Relaxed structures from a DFT study of an As dangling bond (backed by two Ga and one In) near the interface of Al2O3 on In0.5Ga0.5As(110)

They can include metastable forms and reference structures, such as a clean host or a free molecule. Learned potentials proposed many of the starting structures, and made any amorphous part.

A reaction's end (Al60As54Ga30H5In24O90, charge -1), relaxed in r2SCAN:
263
Lattice="11.849 0 0 0 12.4576 0 0.4713 -0.3127 30.4117" pbc="T T T"
Ga 8.942 2.552 0.13
As 1.674 4.228 0.198
As 1.634 8.36 0.185
As 7.322 8.498 0.164
As 1.683 0.125 0.3
As 7.406 4.542 0.395
Ga 3.083 6.321 0.532
Ga 8.756 6.615 0.601
Ga 8.893 10.283 0.626
As 7.851 0.121 0.655
Ga 2.739 10.423 0.845
Ga 2.823 2.221 0.916
H 9.944 2.278 1.721
H 8.809 0.405 1.795
In 0.297 4.322 2.427
In 0.211 8.339 2.4
In 6.044 8.357 2.449
In 0.203 -0.014 2.47
In 6.02 0.025 2.53
As 10.369 6.301 2.492
In 5.986 4.315 2.568
As 4.428 10.425 2.625
As 10.417 10.386 2.577
As 4.505 2.16 2.672
As 4.383 6.346 2.654
As 10.719 2.179 3.057
As 1.74 0.047 4.636
As 7.629 0.043 4.646
As 7.658 4.219 4.615
As 1.759 4.263 4.638
Ga 9.038 6.298 4.612
As 1.698 8.369 4.605
As 7.648 8.361 4.567
Ga 9.025 10.432 4.63
Ga 3.088 2.149 4.708
Ga 3.109 6.336 4.721
Ga 3.084 10.429 4.698
Ga 8.979 2.124 4.801
In 0.129 0.046 6.698
In 6.059 0.043 6.74
In 0.128 4.199 6.688
In 6.07 4.203 6.713
As 10.374 6.27 6.711
In 6.095 8.342 6.684
In 0.11 8.355 6.676
As 4.479 10.408 6.732
As 10.369 10.434 6.711
As 4.463 2.126 6.774
As 10.378 2.121 6.829
As 4.479 6.284 6.764
As 1.725 0.028 8.788
As 7.648 0.037 8.835
Ga 3.081 2.114 8.833
As 1.712 4.185 8.795
As 7.653 4.178 8.82
Ga 3.08 6.262 8.791
Ga 9.028 6.251 8.8
As 1.707 8.335 8.766
As 7.678 8.332 8.781
Ga 3.089 10.403 8.767
Ga 9.019 10.425 8.779
Ga 9.02 2.107 8.876
As 4.461 6.232 10.834
In 6.065 8.297 10.845
As 4.483 10.382 10.8
As 10.366 10.4 10.848
In 6.042 0.025 10.908
In 11.984 0.014 10.872
As 4.442 2.089 10.919
As 10.376 2.09 10.941
In 6.054 4.157 10.898
In 11.99 4.153 10.897
As 10.388 6.231 10.892
In 11.978 8.324 10.861
As 1.766 -0.043 12.936
Ga 3.114 6.221 12.881
As 1.759 8.305 12.916
Ga 3.165 10.365 12.862
Ga 8.922 10.399 12.856
As 7.59 0.031 13.021
Ga 3.121 2.047 13.025
Ga 8.982 2.075 12.989
As 1.773 4.135 12.963
As 7.611 4.157 13.02
Ga 9.008 6.217 12.96
As 7.623 8.274 12.954
In 11.854 -0.092 14.869
As 10.264 10.315 14.873
As 4.585 10.419 14.874
As 10.458 2.072 14.981
In 12.047 4.122 15.043
As 4.379 6.193 14.99
As 10.448 6.202 15
In 6.008 8.241 15.037
In 11.96 8.362 14.96
In 5.996 4.112 15.122
As 4.454 2.017 15.169
In 6.244 0.017 15.319
Ga 2.611 6.457 16.698
Ga 3.05 10.339 16.748
As 1.6 -0.094 16.931
Ga 8.922 10.273 16.944
Ga 2.798 2.02 17.029
As 7.915 3.856 16.975
Ga 9.029 6.036 17.001
As 7.574 8.07 17.164
As 1.411 8.507 17.166
Ga 9.572 1.801 17.282
As 1.498 4.253 17.328
As 7.816 -0.003 17.459
H 4.027 10.494 17.985
H 7.164 4.005 18.282
O 3.583 6.6 18.336
O 10.326 9.952 18.304
O 10.813 2.773 18.449
O 9.978 5.508 18.848
O 3.397 1.406 18.901
O 10.451 0.434 19.075
O 4.98 4.014 19.136
Al 11.338 4.393 19.088
Al 10.976 11.301 19.234
Al 2.096 0.097 19.295
Al 3.789 5.233 19.4
Al 3.853 7.799 19.593
Al 7.032 8.399 19.613
O 5.15 8.98 19.573
Al 9.736 9.052 19.736
O 8.048 9.825 19.694
O 0.788 11.132 19.744
O 8.752 7.61 19.866
Al 11.155 1.776 19.973
Al 4.02 2.631 19.999
O 6.267 11.509 20.069
O 2.774 4.03 20.229
Al 8.994 5.976 20.243
O 1.098 1.318 20.273
Al 4.847 10.569 20.328
O 3.189 11.233 20.26
O 5.933 2.239 20.408
Al 6.243 3.955 20.394
O 0.705 5.647 20.409
O 2.288 8.318 20.365
O 7.343 5.332 20.529
O 4.516 6.446 20.526
Al 1.877 10.063 20.562
O 10.924 3.556 20.731
O 11.269 8.48 20.687
Al 6.309 0.616 20.768
O 10.067 10.688 20.79
Al 8.097 11.143 20.782
Al 0.78 7.338 20.904
O 8.037 0.464 21.13
O 6.686 7.892 21.385
Al 1.655 4.554 21.493
Al 5.933 6.261 21.606
O 10.661 1.148 21.713
O 3.539 2.088 21.678
Al 1.847 1.726 21.806
O 5.439 4.44 21.91
O 9.818 5.88 21.858
Al 11.166 9.897 22.011
O 5.222 0.344 22.072
O 4.966 10.126 22.097
Al 10.19 4.144 22.238
O 1.175 9.907 22.177
Al 9 1.351 22.253
O 7.759 10.411 22.405
O 1.126 3.145 22.518
Al 6.438 9.197 22.545
O 8.721 3.088 22.594
O 2.624 5.379 22.707
O 0.56 7.018 22.708
O 1.395 0.44 22.961
Al 4.807 1.9 23.008
Al 10.618 7.105 22.989
Al 11.449 0.371 23.089
O 5.189 6.531 23.171
O 10.406 8.829 23.211
Al 4.74 11.541 23.245
Al 4.324 4.957 23.344
O 11.032 11.187 23.336
O 8.929 0.379 23.732
O 11.115 4.316 23.71
Al 1.956 9.594 23.742
O 2.879 8.107 23.826
O 6.436 1.893 23.883
Al 1.955 6.545 23.911
O 4.258 3.346 24.048
Al 7.955 11.325 23.953
Al 7.573 3.232 24.103
O 3.197 10.826 24.134
O 4.069 0.663 24.155
O 6.107 8.685 24.176
O 6.258 11.627 24.177
Al 0.448 2.929 24.306
O 11.161 1.494 24.408
Al 4.51 7.573 24.404
Al 2.323 0.502 24.493
O 6.88 4.693 24.601
O 10.1 6.628 24.588
Al 10.715 10.002 24.654
O 2.044 2.181 24.942
O 3.59 5.942 24.908
O 0.652 9.571 24.916
O 8.888 10.237 24.977
Al 11.22 5.27 25.25
Al 5.983 0.581 25.303
Al 9.465 1.22 25.276
O 8.803 2.873 25.338
O 0.9 6.322 25.374
Al 3.666 2.724 25.586
O 12.074 3.786 25.847
Al 6.538 8.427 25.883
O 2.028 -0.26 26.029
O 7.695 0.443 25.99
O 7.507 6.936 26.03
Al 3.322 11 25.994
Al 9.256 6.959 26.116
O 4.843 8.015 26.131
Al 6.825 5.247 26.236
O 4.995 1.748 26.334
O 4.949 11.432 26.274
O 10.798 10.333 26.483
Al 3.769 5.516 26.645
O 2.952 3.914 26.742
O 10.21 5.622 26.744
O 2.589 9.553 26.682
Al 0.742 9.784 26.753
Al 8.917 10.034 26.791
O 9.996 1.373 26.947
O 7.099 9.742 26.89
O 5.36 5.279 27.074
Al 1.186 6.708 27.129
Al 8.967 3.005 27.159
O 9.442 8.314 27.209
Al 1.274 3.575 27.258
O 7.729 4.287 27.424
O 2.9 6.867 27.441
O 12.141 8.156 27.544
Al 3.759 8.468 27.496
Al 5.757 10.699 27.678
Al 7.94 0.329 27.778
O 0.915 1.912 27.835
Al 1.71 0.213 27.911
O 0.761 11.126 27.95
O 9.011 11.381 27.939
O 0.727 5.194 27.957
Al 4.931 1.149 28.083
O 3.393 0.416 28.187
O 10.394 3.478 28.237
O 6.271 -0.159 28.292
O 7.966 2.018 28.321
Al 10.836 5.161 28.34
Al 11.044 1.746 28.381
O 4.726 9.537 28.433
Al 10.833 11.23 28.437
Al 10.639 8.173 28.574
Al 6.815 3.39 28.784
O 5.338 2.547 28.999
O 11.059 0.274 29.225
O 10.45 6.556 29.328
O 10.556 9.716 29.4
H 4.643 6.013 29.811

A reaction's end (Al60As54Ga30H5In24O90, charge -1), relaxed in r2SCAN:
263
Lattice="11.849 0 0 0 12.4576 0 0.4713 -0.3127 30.4117" pbc="T T T"
As 1.712 4.135 0.134
As 1.69 8.254 0.174
As 7.373 8.315 0.206
As 1.69 -0.003 0.296
As 7.5 12.302 0.377
As 7.823 4.134 0.453
Ga 3.139 6.207 0.49
Ga 8.973 1.77 0.725
Ga 8.859 6.472 0.683
Ga 8.845 10.208 0.751
Ga 2.796 10.319 0.827
Ga 2.83 2.109 0.878
In 0.24 4.147 2.319
H 8.829 12.348 2.324
In 0.286 8.226 2.395
In 6.122 4.168 2.493
As 10.451 6.208 2.548
In 6.06 8.242 2.468
In 0.209 12.366 2.482
As 4.527 2.074 2.636
As 10.519 2.057 2.628
As 4.459 6.179 2.595
As 10.476 10.239 2.625
As 4.467 10.327 2.621
In 6.053 12.402 2.561
H 9.289 12.393 2.912
As 1.764 -0.047 4.622
As 1.721 4.119 4.553
As 7.69 4.114 4.617
Ga 9.063 6.19 4.631
As 1.761 8.239 4.592
As 7.664 8.244 4.583
Ga 9.042 2.032 4.669
Ga 3.107 2.056 4.678
Ga 3.134 6.167 4.652
Ga 3.108 10.325 4.678
Ga 9.042 10.309 4.669
As 7.634 12.403 4.699
In 0.149 -0.044 6.682
As 10.399 2.028 6.744
In 0.151 4.1 6.655
In 6.093 4.105 6.704
As 4.478 6.167 6.728
As 10.402 6.175 6.719
In 0.151 8.25 6.657
In 6.087 8.237 6.679
As 4.483 10.316 6.727
As 10.406 10.328 6.727
In 6.046 -0.04 6.763
As 4.463 2.047 6.761
As 1.736 -0.05 8.779
As 7.665 -0.044 8.83
Ga 3.087 2.041 8.822
Ga 9.039 2.026 8.815
As 1.716 4.107 8.778
As 7.673 4.098 8.81
Ga 3.094 6.175 8.77
Ga 9.043 6.174 8.799
As 7.681 8.249 8.773
As 1.727 8.25 8.76
Ga 3.097 10.324 8.762
Ga 9.034 10.337 8.778
As 4.474 6.164 10.819
In 6.073 8.233 10.842
In 11.989 8.258 10.85
As 4.496 10.322 10.793
As 10.377 10.334 10.847
In 6.056 -0.032 10.902
In 11.992 -0.047 10.861
As 4.45 2.028 10.909
As 10.381 2.027 10.907
In 6.071 4.09 10.889
In 11.995 4.09 10.883
As 10.395 6.169 10.894
Ga 8.929 10.353 12.849
As 1.773 -0.088 12.928
Ga 3.124 6.169 12.869
As 1.769 8.255 12.905
Ga 3.172 10.319 12.854
As 7.6 -0.012 13.016
Ga 3.127 2.005 13.015
Ga 8.996 2.03 12.978
As 1.774 4.09 12.956
As 7.62 4.109 13.017
Ga 9.012 6.17 12.961
As 7.629 8.229 12.953
In 11.864 -0.115 14.864
In 11.957 8.326 14.94
As 10.272 10.289 14.861
As 4.585 10.389 14.869
As 10.462 2.044 14.991
In 12.051 4.098 15.045
As 4.388 6.161 14.982
As 10.442 6.171 15.007
In 6.012 8.212 15.035
In 6.016 4.084 15.13
As 4.46 1.999 15.162
In 6.239 -0.007 15.305
Ga 2.622 6.459 16.688
Ga 3.04 10.326 16.738
As 1.614 -0.086 16.925
Ga 8.914 10.265 16.918
Ga 2.804 2.034 17.022
As 7.926 3.831 16.996
Ga 9.021 6.023 17.015
As 1.4 8.497 17.147
As 7.57 8.059 17.172
Ga 9.603 1.763 17.318
As 1.505 4.264 17.33
As 7.809 -0.021 17.441
H 4.008 10.458 17.982
H 7.165 3.985 18.298
O 3.589 6.629 18.331
O 10.32 9.978 18.28
O 10.819 2.815 18.465
O 3.393 1.438 18.906
O 9.972 5.537 18.869
O 10.461 0.479 19.029
O 4.97 4.049 19.144
Al 11.34 4.432 19.11
Al 10.967 11.334 19.201
Al 2.093 0.132 19.292
Al 3.778 5.268 19.405
Al 3.851 7.831 19.588
Al 7.026 8.425 19.62
O 5.148 9.014 19.586
Al 9.726 9.087 19.715
O 8.033 9.856 19.678
O 0.776 11.17 19.726
O 8.749 7.646 19.886
Al 11.156 1.812 19.975
Al 4.011 2.667 20.004
O 6.252 11.549 20.071
O 2.764 4.069 20.244
O 1.094 1.351 20.278
Al 8.989 6.011 20.263
Al 4.839 10.6 20.342
O 3.182 11.262 20.25
O 5.924 2.28 20.419
Al 6.232 3.997 20.402
O 0.694 5.68 20.417
O 2.283 8.345 20.353
O 7.335 5.37 20.541
O 4.505 6.482 20.534
Al 1.865 10.09 20.53
O 11.277 8.527 20.647
Al 6.3 0.656 20.771
O 10.927 3.592 20.753
O 10.053 10.73 20.754
Al 8.079 11.18 20.762
Al 0.77 7.376 20.904
O 8.032 0.506 21.115
O 6.678 7.928 21.394
Al 1.646 4.594 21.508
Al 5.921 6.301 21.617
O 10.647 1.172 21.694
O 3.53 2.123 21.682
Al 1.838 1.766 21.813
O 5.432 4.481 21.924
O 9.809 5.911 21.884
Al 11.158 9.931 21.965
O 5.229 0.39 22.088
O 1.164 9.941 22.144
O 4.96 10.171 22.114
Al 8.99 1.388 22.249
Al 10.193 4.178 22.261
O 7.739 10.46 22.389
O 1.118 3.183 22.537
O 8.723 3.125 22.612
Al 6.433 9.234 22.554
O 2.608 5.425 22.724
O 0.549 7.058 22.714
O 1.383 0.475 22.962
Al 4.799 1.946 23.012
Al 10.609 7.124 23.02
Al 11.436 0.4 23.075
O 5.181 6.575 23.185
O 10.392 8.852 23.157
O 11.01 11.213 23.291
Al 4.738 11.591 23.263
Al 4.307 5.009 23.352
O 8.919 0.412 23.725
O 11.11 4.372 23.742
Al 1.941 9.634 23.706
O 2.876 8.157 23.82
O 6.435 1.949 23.898
Al 1.945 6.599 23.931
Al 7.945 11.354 23.945
O 4.247 3.394 24.05
Al 7.576 3.288 24.122
O 3.17 10.871 24.123
O 4.05 0.71 24.15
O 6.112 8.723 24.188
O 6.254 11.686 24.198
Al 0.438 2.97 24.33
O 11.15 1.538 24.381
Al 4.508 7.632 24.416
Al 2.314 0.536 24.49
O 10.108 6.703 24.644
Al 10.695 9.998 24.586
O 6.901 4.745 24.654
O 3.574 6.005 24.917
O 0.672 9.632 24.896
O 8.838 10.228 24.943
O 2.034 2.211 24.965
Al 6.032 0.657 25.302
Al 9.456 1.247 25.274
Al 11.216 5.321 25.29
O 8.797 2.906 25.356
O 0.886 6.386 25.405
Al 3.662 2.768 25.585
O 12.076 3.829 25.882
Al 6.532 8.5 25.91
O 2.004 -0.236 26.032
O 7.736 0.461 26.001
Al 3.277 10.993 25.965
O 7.506 7.003 26.074
O 4.8 8.152 26.136
Al 9.256 7.024 26.183
O 5.005 1.798 26.319
Al 6.836 5.3 26.292
O 10.756 10.282 26.345
O 4.891 11.399 26.264
O 2.966 3.967 26.747
Al 3.756 5.589 26.652
O 10.181 5.637 26.783
O 2.488 9.67 26.816
Al 0.625 9.917 26.769
Al 8.967 10.087 26.777
O 10.093 1.45 26.895
O 7.114 9.816 26.923
O 5.352 5.417 27.07
Al 8.977 3.045 27.168
Al 1.156 6.809 27.162
Al 1.299 3.656 27.294
O 9.425 8.364 27.305
O 2.877 6.94 27.44
O 7.727 4.316 27.491
Al 3.712 8.546 27.531
O 12.117 8.261 27.6
Al 5.715 10.725 27.674
Al 1.722 0.303 27.822
Al 7.891 0.316 27.818
O 0.918 1.963 27.839
O 9.101 11.466 27.919
O 0.719 5.265 27.971
O 0.484 11.423 27.953
Al 4.93 1.238 28.071
O 6.197 -0.102 28.205
O 3.363 0.575 28.188
Al 11.062 1.85 28.289
O 8.013 1.997 28.269
O 10.388 3.505 28.351
Al 10.832 5.205 28.382
O 4.711 9.573 28.485
Al 10.631 8.259 28.659
Al 10.715 11.467 28.792
Al 6.944 3.327 28.878
O 5.406 2.592 29.02
O 10.494 6.605 29.373
O 10.713 0.669 29.515
O 10.566 9.819 29.504
H 4.693 5.897 29.764

A reaction's end (Al60As54Ga30H5In24O90, charge -1), relaxed in r2SCAN:
263
Lattice="11.849 0 0 0 12.4576 0 0.4713 -0.3127 30.4117" pbc="T T T"
As 1.787 4.382 0.122
As 1.6 8.336 0.132
As 7.358 8.473 0.143
Ga 9.335 2.439 0.41
As 7.579 4.308 0.394
As 1.92 0.302 0.491
Ga 3.193 6.422 0.493
Ga 8.761 6.541 0.544
Ga 3.28 2.548 0.577
Ga 8.981 10.223 0.587
As 8.01 0.098 0.683
Ga 2.73 10.388 0.672
In 5.706 0.052 1.904
H 8.554 0.178 2.088
In 0.338 4.291 2.321
As 10.416 6.31 2.432
In 0.261 8.34 2.385
In 6.13 8.374 2.438
In 0.184 0.189 2.485
As 4.402 10.379 2.499
As 10.541 10.444 2.51
As 4.604 2.277 2.618
As 10.49 2.294 2.619
In 6.176 4.375 2.569
As 4.483 6.359 2.629
H 6.945 0.186 3.676
As 7.729 8.409 4.545
As 1.762 0.111 4.601
Ga 3.122 2.188 4.644
As 1.79 4.285 4.555
Ga 9.135 6.346 4.573
As 1.771 8.386 4.567
Ga 9.177 10.412 4.579
Ga 3.099 10.489 4.628
Ga 9.194 2.286 4.692
As 7.749 4.291 4.653
Ga 3.181 6.344 4.676
As 7.901 0.116 4.859
In 0.205 0.092 6.707
As 4.508 2.18 6.714
In 6.132 4.248 6.721
In 0.224 4.251 6.663
As 4.532 6.32 6.733
As 10.453 6.315 6.68
In 0.203 8.386 6.664
In 6.151 8.382 6.655
As 4.521 10.447 6.655
As 10.459 10.466 6.693
In 6.078 0.09 6.791
As 10.476 2.178 6.785
Ga 3.154 10.437 8.733
As 1.795 0.061 8.78
As 7.713 0.07 8.831
Ga 9.085 2.149 8.834
Ga 3.144 2.152 8.808
As 1.783 4.226 8.774
As 7.715 4.214 8.809
Ga 3.154 6.299 8.783
Ga 9.095 6.287 8.774
As 1.779 8.369 8.754
As 7.727 8.363 8.752
Ga 9.077 10.447 8.76
As 4.52 6.259 10.826
In 6.122 8.324 10.836
In 0.182 8.352 10.847
As 4.543 10.412 10.762
As 10.417 10.427 10.829
In 0.187 0.043 10.864
In 6.097 0.057 10.911
As 4.496 2.12 10.896
As 10.429 2.119 10.905
In 0.196 4.183 10.877
In 6.114 4.185 10.895
As 10.44 6.261 10.867
Ga 3.21 10.39 12.832
As 1.808 -0.021 12.922
As 1.812 4.158 12.947
Ga 3.16 6.242 12.88
As 1.807 8.328 12.895
As 7.671 8.294 12.94
Ga 8.972 10.417 12.855
As 7.645 0.052 13.008
Ga 3.164 2.071 13.016
Ga 9.035 2.095 12.975
As 7.664 4.177 13.005
Ga 9.059 6.24 12.951
As 4.634 10.439 14.828
In 11.896 -0.076 14.871
In 12.009 8.379 14.949
As 10.307 10.329 14.874
As 10.481 2.076 14.978
In 12.065 4.129 15.027
As 4.417 6.214 14.988
As 10.486 6.225 14.992
In 6.054 8.262 15.036
In 6.04 4.135 15.112
As 4.488 2.043 15.156
In 6.277 0.041 15.303
Ga 2.635 6.455 16.707
Ga 3.115 10.361 16.721
As 1.652 -0.091 16.91
Ga 8.943 10.282 16.947
Ga 2.822 2.032 17.036
As 7.939 3.876 16.954
Ga 9.048 6.058 17.002
As 1.47 8.537 17.144
As 7.595 8.105 17.169
Ga 9.595 1.771 17.307
As 1.507 4.256 17.302
As 7.82 -0.009 17.45
H 4.122 10.536 17.933
H 7.133 4.07 18.216
O 10.298 9.962 18.344
O 10.793 2.781 18.448
O 3.582 6.593 18.351
O 9.993 5.512 18.829
O 3.394 1.424 18.894
O 10.469 0.443 19.043
Al 11.355 4.399 19.069
O 5.018 4.033 19.155
Al 2.091 0.1 19.293
Al 10.966 11.306 19.276
Al 3.832 5.249 19.435
O 5.181 8.956 19.516
Al 3.844 7.815 19.596
Al 7.027 8.394 19.654
O 0.795 11.15 19.75
O 8.729 7.588 19.802
Al 9.707 9.049 19.769
O 8.033 9.816 19.85
Al 11.135 1.785 19.989
Al 4.051 2.633 19.998
O 6.278 11.548 20.072
O 1.089 1.346 20.239
O 2.79 4.042 20.212
Al 8.997 5.967 20.231
O 3.212 11.216 20.225
Al 4.886 10.554 20.258
O 5.922 2.219 20.385
Al 6.253 3.936 20.448
O 0.733 5.691 20.392
O 2.28 8.35 20.361
O 7.364 5.303 20.545
O 4.527 6.487 20.542
Al 1.881 10.096 20.616
O 11.002 3.575 20.71
O 11.205 8.46 20.712
O 10.071 10.722 20.825
Al 6.295 0.619 20.854
Al 0.77 7.375 20.916
Al 8.113 11.152 20.931
O 8.023 0.472 21.2
O 6.735 7.875 21.436
Al 1.671 4.587 21.468
Al 5.921 6.272 21.644
O 10.571 1.165 21.715
O 3.57 2.114 21.687
Al 1.874 1.753 21.764
O 9.851 5.893 21.824
O 5.416 4.473 21.917
Al 11.124 9.899 22.046
O 5.037 10.016 21.994
O 5.125 0.291 22.081
Al 10.273 4.17 22.214
O 1.093 9.858 22.176
Al 8.902 1.393 22.366
O 1.179 3.172 22.492
O 8.836 3.17 22.626
Al 6.516 9.205 22.603
O 7.742 10.522 22.577
O 2.616 5.413 22.7
O 0.54 7.046 22.711
O 1.374 0.448 22.828
Al 11.465 0.375 23.014
Al 4.859 1.889 23.021
Al 10.599 7.133 22.968
Al 4.685 11.392 23.083
O 5.159 6.523 23.204
O 10.308 8.848 23.221
O 6.6 2.028 23.359
Al 4.299 4.941 23.368
O 11.012 11.214 23.367
O 3.061 11.021 23.632
O 11.2 4.329 23.678
Al 1.916 9.685 23.78
O 8.901 0.455 23.907
Al 1.925 6.583 23.904
O 2.846 8.169 23.884
Al 7.587 3.284 24.034
O 4.294 3.326 24.103
O 6.116 8.628 24.21
O 6.007 11.436 24.236
Al 2.374 0.224 24.343
O 4.147 0.762 24.339
O 11.235 1.541 24.323
Al 0.567 2.918 24.265
Al 7.781 11.496 24.267
Al 4.469 7.58 24.416
O 10.057 6.596 24.541
O 6.858 4.67 24.679
Al 10.647 10.029 24.661
O 2.024 1.992 24.879
O 3.536 5.934 24.904
O 0.541 9.45 24.894
O 8.847 10.28 25.072
Al 9.733 1.388 25.226
Al 11.206 5.23 25.218
O 8.728 2.835 25.367
O 0.865 6.283 25.362
Al 5.476 0.119 25.541
Al 3.609 2.516 25.529
O 1.766 11.848 25.703
O 12.062 3.719 25.828
Al 6.492 8.342 25.909
O 7.265 0.046 25.995
O 7.457 6.863 26.116
Al 9.206 6.924 26.053
O 4.805 7.964 26.163
Al 6.733 5.178 26.32
O 4.861 1.598 26.54
O 4.594 11.284 26.48
Al 3.679 5.405 26.603
O 10.814 10.389 26.565
O 2.897 3.784 26.693
O 10.155 5.599 26.688
Al 0.734 9.727 26.688
O 2.524 9.478 26.755
Al 8.812 9.997 26.836
Al 2.833 11.271 26.934
O 9.901 1.318 26.97
O 6.992 9.665 26.957
O 5.25 5.229 27.127
Al 1.121 6.646 27.112
O 9.407 8.301 27.147
Al 8.77 2.891 27.184
Al 1.226 3.524 27.267
O 2.831 6.76 27.439
O 7.527 4.141 27.529
O 12.083 8.1 27.511
Al 3.67 8.364 27.481
Al 7.696 0.152 27.715
Al 5.606 10.518 27.749
O 0.632 5.136 27.943
O 0.963 11.02 27.997
O 8.928 11.352 27.981
O 3.066 0.206 28.094
O 0.808 2.013 28.095
Al 4.703 0.941 28.198
O 7.708 1.824 28.236
O 10.178 3.473 28.182
Al 10.731 5.109 28.272
Al 10.842 11.134 28.274
O 6.06 12.12 28.431
Al 10.878 1.798 28.506
Al 10.598 8.124 28.514
O 4.567 9.408 28.557
Al 1.293 0.257 28.705
Al 6.686 3.169 28.89
O 11.31 0.161 29.038
O 5.135 2.271 29.308
O 10.383 6.513 29.276
O 10.557 9.682 29.336
H 4.792 6.168 29.816
